First-principles data

compound & symmetry & system & theory & remark & result \\
\hline
Ga$_2$O$_3$ in the amorphous state & - & Ga atom (bonded to 4 O; 3.50 Å from the defect) at an O vacancy with one H 3.0 Å away (charge -1; as H on metal; the missing O was bonded to 3 Ga; the metals nearest to the vacant site are Ga at 1.0 Å, Ga at 1.8 Å, Ga at 2.5 Å, Ga at 3.0 Å and Ga at 3.2 Å) & HSE06 on r²SCAN geometries & such values missed their lab check; a learned potential made the glass; metals trap two of the electrons; includes a lasting rearrangement of the glass; the sign means little, as η is near 1 & ⁷¹Ga quadrupolar coupling constant C_Q -13.1 MHz \\
GaN(10-10), with one NH2 on each top Ga and one H on each top N & - & gain peak (mostly the N-H stretch of weakly hydrogen-bonded NH bonded to three Ga) in the infrared difference spectrum (after less before, reacting groups only, field normal to the surface, 20 cm-1 line width) of the step N-H* + HfCl4 → N-HfCl3* + HCl, 1.0 nm² cell & r²SCAN+rVV10 & the product may have lower forms & harmonic frequency 3352 cm-1 \\
H_O in a-SnZnO (Sn:Zn = 1:2) & - & averaged over sites, Fermi level at E$_C$, chemical potentials from ½O$_2$ and ½H$_2$ & DD-PBE0 & a learned potential made the glass; not checked against measurements; some of its traps are shallow in r2SCAN, and may ionise in a larger cell & defect formation energy, q = -1 3.85 eV \\
surface reaction Ta(CH$_3$)$_3$(NH$_3$)Cl$_2$(a) → Ta(CH$_3$)$_3$(NH$_2$)Cl$_2$(a) + H(a) on the N termination of ε-TaN(10$\bar{1}$1) & - & - & harmonic transition-state theory on r²SCAN+rVV10//rev-vdW-DF2 & the same calculation in rev-vdW-DF2 missed its lab check on barriers; the barrier may be far too high, as the path may not begin at the reactant's lowest pose; only an estimate, as no saddle converged; further bonds break past the saddle & 200 °C forward rate constant, log10(k/s⁻¹) 1.2; 300 °C forward rate constant, log10(k/s⁻¹) 3.4; 400 °C forward rate constant, log10(k/s⁻¹) 5.0 \\
amorphous Ga-Zn oxide (Ga:Zn = 1:1) & - & Zn atom (bonded to 4 O at 1.87 to 2.28 Å), defect-free, quenched sample 4 & HSE06 on r²SCAN geometries & such values missed their lab check; a learned potential made the glass & ⁶⁷Zn quadrupole coupling constant (C_Q) 37.9 MHz \\
amorphous mixed oxide of indium, gallium and zinc in the atomic proportions 3:2:1 & - & O atom (neighbours Zn at 2.00 Å (which has 4 O), In at 2.08 Å (5 O), In at 2.23 Å (6 O), In at 2.27 Å (6 O)), no defects, quench #7, broadening = 1 eV, energy calibrated to expt. ZnO peak & r²SCAN with half a core hole & such values missed their lab check; a learned potential made the glass & photon energy at which the O K-edge absorption cross section first reaches 0.25 Mb 531.68 eV; centre of gravity of the oxygen K-edge X-ray absorption spectrum over 528–548 eV 538.40 eV; E$_{peak}$ (O K-edge XAS, peak 1 of 4) 533.4 eV; position of the 2nd of 4 oxygen K-edge absorption peaks 537.6 eV; position of the 3rd of 4 oxygen K-edge X-ray absorption peaks 539.5 eV; position of the 4th of 4 absorption peaks at the O K edge 543.0 eV \\
GaSb (gallium antimonide) & F$\bar{4}$3m, no. 216 & C_Sb at the Ga core of the 90° Shockley partial dislocation, Burgers vector 1/6⟨112⟩, line along ⟨110⟩, glide plane (111), core structure: glide set, with the double-period reconstruction, one defect per 17.3 Å of line & r2SCAN & - & nearest-neighbour distance of C in the bulk, charge state -1 2.07 Å; Löwdin charge of C in the bulk, charge state -1 -0.71 e \\
CdF2(111) & - & reaction Cd* + 2 F* + SiI4(g) → Cd vacancy + CdFI(g) + SiFI3(g) at a top Cd atom (originally bonded to 7 F), 1.50 nm² cell & HSE06-D3(BJ)//r²SCAN+rVV10 & r2SCAN+rVV10 missed its lab check on which materials etch & net reaction energy per atom removed 2.44 eV \\
gas-phase ligand-exchange reaction InF$_3$ + Ga(CH$_3$)$_3$ → In(CH$_3$)F$_2$ + Ga(CH$_3$)$_2$F & - & - & ωB97X-D3(BJ) & - & distance between the In and F atoms of the reacting bond in the first reactant 1.92 Å; Mayer bond order (MBO) of the reactive In–F bond in the first reactant 0.91; Hirshfeld atomic charge on indium in reactant 1 0.99 e; length of the reacting Ga–C bond in the second reactant 1.97 Å; Ga–C Mayer bond order in the second reactant (reacting bond) 1.03; Hirshfeld partial charge on the Ga atom of the second reactant 0.52 e \\
free-standing h-BN monolayer with one B vacancy and one Si atom on its surface & - & at the penetration transition state & r²SCAN+rVV10 & - & harmonic frequency of the adsorbate's highest mode (frozen substrate) 760 cm-1; harmonic vib. freq. of the guest (2nd highest, frozen host) 759 cm-1; harmonic vibrational frequency of the guest, 3rd highest, sheet atoms fixed, negative = imaginary -1178 cm-1 \\
β-Si3N4(0001) with 6.0 OH and 6.0 NH per nm² & - & reaction O-H* + InMe3 → O-InMe2* + CH4 (first ligand exchange), 1.50 nm² cell & transition-state theory on HSE06-D3(BJ)//r²SCAN+rVV10 & r2SCAN+rVV10 missed its lab check on barriers & log10 of the rate constant (s⁻¹) for reaction from the adsorbed state at 300 °C 8.6; log10 of the rate constant (s⁻¹) for reaction from the adsorbed state at 400 °C 9.3 \\
short-circuited Ru(0001)/Pca2_1-HfO$_2$(111)/Ru(0001) heterostructure & - & 6 cation planes thick, hcp Ru strained to fit the film, abrupt single-domain model, polarization counted from cubic fluorite, with 1/2 N added for each outermost cation at its top interface, polarized toward the top interface & PBEsol with a finer k-mesh on r²SCAN+rVV10 geometries & not checked against measurements; includes any change in the interface's reconstruction & nitridation energy of the stoichiometric interface (relative to N$_2$ at 0 K, uncorrected) -1.12 eV per N added \\
TiSi$_2$ (titanium disilicide) & Cmcm, no. 63 & germanium impurity atoms dissolved, Δμ$_i$ ≤ 0 and vacancy E$_f$ ≥ 0 as the only bounds on the rich limits, no limits from other compounds & optB86b-vdW on r²SCAN geometries & the same calculation in r2SCAN missed its lab check & activation energy for Si-vacancy-mediated diffusion at equilibrium under Ti-rich conditions, referenced to the most stable site 0.67 eV; equilibrium E$_a$ for Si-vacancy-assisted diffusion from the ground-state site, Si-rich 1.52 eV \\
4H-silicon carbide & - & B incorporated on the Si sublattice ($\mathrm{B_{Si}}$), Wyckoff 2b site, 4-fold coordinated by C, mean neighbour distance 1.89 Å & DD-RSH-CAM & this method missed its lab check on levels & zero-phonon energy for electron capture at a centre of charge 0 2.89 eV; relaxation energy for electron capture in charge state 0 0.99 eV; mean energy of the phonons coupled to electron capture by a center of charge 0 61 meV; HR factor S, lower limit (e⁻ capture, charge state 0) 16.1; classical activation energy for non-radiative electron capture by a centre of charge 0 0.91 eV; emission peak energy for radiative electron capture in charge state 0 1.90 eV \\
amorphous mixed oxide of indium, gallium and zinc in the atomic proportions 5:1:6 & - & In atom (bonded to 6 O; 3.90 Å from the defect) at an O vacancy (charge +2; the missing O was bonded to 1 In and 2 Zn; nearest metals In at 2.2 Å, Zn at 2.7 Å, Zn at 2.8 Å, Zn at 2.8 Å and Zn at 3.0 Å) & r2SCAN & not checked against measurements; a learned potential made the glass; includes a lasting rearrangement of the glass; without the cell's charged background, about 0.2 eV higher per unit of positive charge; with the core hole its sign may differ & initial-state In 1s core-level binding energy shift relative to the In average in the defect-free film -0.69 eV; In 1s binding energy shift in the initial-state approximation, relative to the same atom without the defect -0.30 eV \\
monoclinic zirconia & - & Al–Cl defect pair ($\mathrm{Al_{Zr}}$–$\mathrm{Cl_{O}}$), charge -1, spin 1/2, on the O site with 3 Zr at a mean 2.09 Å, about C1 symmetry, nucleus: Zr with 7 O at 2.05 to 2.30 Å, 3.29 Å from the atom with the most spin & r²SCAN on HSE06 geometries & hardly checked against measurements for such a metal; much of the isotropic part may be the PAW potential's error; the isotropic part is numerically unsure by about 3 MHz; the orbital term is left out, and may be large; the isotropic part lacks core polarization; in a test radical the isotropic part was over 25% off the all-electron value & ⁹¹Zr Fermi contact term A$_{iso}$ 9.18 MHz \\
silicon (001) (clean, 2x1 reconstruction) & - & band of the bend of GeH bonded to Ge and two Si (2 modes per cell) at the reacting site after the step Ge2H6(g) → Ge2H5* + H* (at the two atoms of one dimer (bare Ge and bare Ge)), cell covering 2.4 square nanometres & PBEsol & not checked against measurements; the product may have lower forms; rough, from few k-points & IR intensity per cell summed over both in-plane directions 630 km/mol \\
fluorinated wurtzite ZnO(10$\bar{1}$0) with 11.9 F/nm² & - & ligand transfer F* + Ga(NMe2)3 → NMe2* + GaF(NMe2)2, which hands NMe2 to a top Zn atom (originally bonded to 4 F and 1 O), simulation cell with a 1.34 nm² cross-section parallel to the surface & HSE06-D3(BJ)//r²SCAN+rVV10 & not checked against measurements; the surface is metastable, as it has a lower form & adsorption energy E$_{ads}$ prior to reaction, with negative values for exothermic adsorption -2.15 eV; energy of reaction between the separated reactants and the separated products -0.70 eV \\
aqueous InCl$_2$(H$_2$O)-NHIn(OH)$_2$(H$_2$O) + HF$_2$⁻ reaction (In–N cleavage, InN cluster model) & - & 3 additional explicit water molecules, 1 M etchant, alternative to the lowest pathway found, incoming group binds to the metal first & ωB97M-V/SMD//B3LYP-D4 & this method missed its lab check; the metal has fewer neighbors than in many solids, so may react far more easily than its film; the metal may hold too few waters; ωB97M-V's barriers on metals are below measured ones; forms with a further bridge, which can be much lower, were left out & effective activation Gibbs energy at 25 °C (maximum rise above the lowest preceding minimum, reactants included) 71.8 kJ mol⁻¹ \\
splitting of chemisorbed CH$_3$CHCH$_2$ into adsorbed CH$_2$CHCH$_2$ and a hydrogen adatom on Al-terminated NiAl(100) & - & - & RPBE//rev-vdW-DF2 & not checked against measurements & reaction energy with each species adsorbed separately -0.16 eV \\
fluorinated monoclinic HfO2(-111), with 18.3 F per nm² & - & O atom (bonded to H and O, and to Hf of the surface; donating an H bond to F) of intact adsorbed H2O2, coverage 0.76 per nm² & r²SCAN ΔSCF on r²SCAN+rVV10 geometries & not checked against measurements; the surface is metastable, as it has a lower form; a bond of the surface opens & initial-state effect on the oxygen 1s binding-energy shift with respect to O bound to H and O in gas-phase H$_2$O$_2$ 2.75 eV \\
wurtzite aluminum nitride & P6$_3$mc, no. 186 & Ca–vacancy defect pair ($\mathrm{Ca_{Al}}$–$\mathrm{V_{N}}$), charge 0, atom: Al with 3 N at 1.85 to 1.90 Å, 1.9 Å from the defect & HSE06 ΔSCF on r²SCAN geometries & such values missed their lab check, which had only other elements & change in aluminum 2p binding energy from its perfect-crystal value 0.17 eV \\
luzonite-type Ga$_3$AlAs$_4$ & - & Ge incorporated on the Ga sublattice ($\mathrm{Ge_{Ga}}$), alloy with an ordered atomic arrangement & DD-RSH-CAM & a charge may not be stable; this method missed its lab check & lower end of the stable charge-state range -1 e \\
the transition state of the gas-phase abstraction Ti(N(CH3)2)2Cl2 + H → Ti(N(CH3)2)2Cl + HCl & - & doublet path & ωB97X-D3(BJ) & - & d(Ti–Cl) of the breaking bond 2.27 Å; Mayer bond order (MBO) of the Ti–Cl bond being broken 0.86; r(H–Cl) for the bond being formed 1.60 Å; MBO(H···Cl) for the bond being formed 0.41 \\
HfZrO4 & Pc & vacancy of O next to interstitial H, on the O site with 2 Hf + 1 Zr neighbours at a mean 2.11 Å, net spin 1 μB at charge +2 and 0 μB at charge +1, in a metastable form at charge +1 & DD-r²SCAN & one charge is never the lowest (negative U); the pair isn't bound at some charges & transition level ε(+2/+1) measured from the VBM 4.52 eV; transition level ε(+2/+1) measured down from the CBM 1.81 eV \\
α-cristobalite SiO2(101) with 4.9 single silanols per nm² & - & band of the umbrella of CH3 bonded to C (mixed with the wag of CH2 bonded to C and N; 2 modes per cell) at the reacting site after the step O-H* + SiMe3(NEt2) → O-SiMe2(NEt2)* + CH4, 1.6 nm² cell & r²SCAN+rVV10 & not checked against measurements; the product may have lower forms & I$_{IR}$ per cell (E ⊥ surface) 21 km/mol \\
clean Si$_{0.5}$Ge$_{0.5}$(001)-(2×1) at the in-plane lattice constant of Si (−2.0% strain) & - & reaction BH3(g) → BH2* + H* (dissociative adsorption; BH2 goes to the Ge atom and H to the Si atom) at the two atoms of one dimer (bare Si and bare Ge), cell cross-section 2.36 nm² parallel to the surface & r²SCAN+rVV10 & not checked against measurements; one random arrangement of the alloy; other bonds change too & reaction energy from separated reactants to product -1.86 eV \\
Ga$_3$AlP$_4$ & P$\bar{4}$3m, no. 215 & Si incorporated on the Al sublattice ($\mathrm{Si_{Al}}$), alloy with an ordered atomic arrangement & r2SCAN & - & Bader charge of the Si atom in charge state +1 2.03 e \\
interstitial B at the Σ9 (221)[1-10] symmetric tilt grain boundary in fluorite CoSi2 & - & A = 1.27 nm² per solute & PBEsol & not checked against measurements; it's nearly two separate defects in one place & segregation energy from its most stable form, which pushes one Co off its site into an interstice, in bulk CoSi2 (negative if bound) (most stable site) -0.01 eV \\
monoclinic HfO$_2$(001) sandwiched between TaC(001) electrodes & - & Ta atom (bonded to 5 C at 2.15 to 2.29 Å; 2.4 Å from the defect's centre; 4.4 Å into the electrode from the electrode's outer plane) at a C vacancy (4.4 Å into the electrode from the electrode's outer plane) in a stack & LAK ΔSCF on r²SCAN geometries & atoms' shifts narrowly missed their lab check; one small model of the interface; the stack has a lower, rebuilt form & Ta 4f binding energy relative to gas-phase TaF$_5$ (solid referenced to the Fermi level, gas to the vacuum level) -12.13 eV; shift in the tantalum 4f binding energy from its average in the interior of the electrode in the structure without the defect -0.29 eV \\
Al(N(CH$_3$)$_2$)2(2,4-pentanedionate) adsorbed on a (110)-oriented RuAl substrate with a mixed Al/Ru terminating layer & - & acac: acetylacetonate & detailed balance with unit sticking on rev-vdW-DF2 & this method missed its lab check on binding energies & common logarithm of the desorption rate coefficient k$_{des}$ in s⁻¹ at 200 °C -8.7; common logarithm of the desorption rate coefficient k$_{des}$ in s⁻¹ at 300 °C -3.2; common logarithm of the desorption rate coefficient k$_{des}$ in s⁻¹ at 400 °C 0.6 \\
non-crystalline Ga-Zn oxide of metal composition Ga:Zn = 1:2 & - & Zn atom (bonded to 4 O; 3.71 Å from the defect) at an O vacancy with one H 4.0 Å away (charge -1; as H on metal; the missing O was bonded to 1 Ga and 2 Zn; the metals nearest to the vacant site are Zn at 1.4 Å, Zn at 1.7 Å, Ga at 2.1 Å, Ga at 3.1 Å and Zn at 3.2 Å) & r2SCAN & such values missed their lab check; a learned potential made the glass; metals trap two of the electrons, and in HSE06 such forms are almost never as stable as charge +1 & ⁶⁷Zn quadrupole coupling constant (C_Q) 44.1 MHz; η$_Q$ 0.20 \\